Calculated properties

## (1 1 0)-oriented Co2Ni surface (space group #139), 6.9 Å thick film
PBEsol results
surface formation energy: 2.85 J m-2

## BaZrSiO5 (space group C2/c), neutral O vacancy (site 2 of 3), 32-atom cell
HSE06 results
average outward movement of the atoms coordinating the defect site: -0.096 Å
largest atomic shift in the host crystal: 0.175 Å

## Mg3Zn9Al2 (space group Immm), (001) surface, 11.7 Å film
PBEsol results
DOS within ~0.2 eV of EF: 0.322 states/eV per atom

## Lu2AlNbO7 (space group #8), Nb(i)^{0} defect, 33-atom supercell
vdW-DF2 results
M_tot per cell: 1 Bohr magnetons
maximum atom-resolved spin moment: 0.493 Bohr magnetons

## monoclinic cesium tetraiodocadmate (space group #11), Au(Cd) defect, site fraction 1/4
r2SCAN+D3(BJ)-ATM results
substitutional energy: 2.69 eV

## Hf2GaN (space group R-3m)
r2SCAN results
V/N: 15.4 Å^3/atom

## Ti5In (space group #189)
r2SCAN+SOC results
computed energy band gap: 0.00 eV

## MnFeNi6 (space group #123), Co(Ni) defect (site 5 of 5), dopant: Co, 4.17%
WC results
DOS within ~0.4 eV of EF: 0.894 states/eV per atom
spin polarization around the Fermi energy: -14.72 %
M_tot per cell: 38.82 Bohr magnetons
maximum atom-resolved spin moment: 3.045 Bohr magnetons

## (11-20)-oriented ZrNbCGe surface (space group #164), 4.9 Å thick film
r2SCAN+rVV10 results
electron work function: 3.70 eV

## (0 0 1)-oriented MgRuO4 surface (space group #14), 5.0 Å thick film
r2SCAN results
average nearest-neighbor distance: 1.828 Å
distance between the top and bottom atomic planes of the slab: 4.323 Å
shortest interatomic contact: 1.739 Å

## Ti2W (space group P21/m), (010) surface, 6.7 Å film
r2SCAN results
surface formation energy: 2.31 J m-2

## Al2O3 (space group C2/c), (010) surface, 11.5 Å film
HSE06 results
ionization energy: 8.21 eV

## (1 0 0)-oriented niobium oxide arsenate surface (space group #85), 6.6 Å thick film
HSE06 results
electron affinity: 4.77 eV

## (11-20)-oriented Zr2GaC surface (space group #160), 6.6 Å thick film
HISS results
DOS within ~0.2 eV of EF: 0.674 states/eV per atom

## double perovskite Ca2FeOsO6 (space group P21/c), (010) surface, 8.3 Å film
PBEsol results
remark: doubtful
maximum atom-resolved spin moment: 3.293 Bohr magnetons

## scandium(III) telluride (space group #12)
PET-MAD-S 1.6 (machine-learned potential) results
remark: without LO-TO splitting
maximum zone-center phonon frequency (no LO-TO splitting): 267 cm⁻¹